{"formula": "LiSi2Sb3", "sg": "Imm2", "xc": "SevenNet-l3i5 (machine-learned potential)", "average volume per atom [Å³/atom]": 27.8}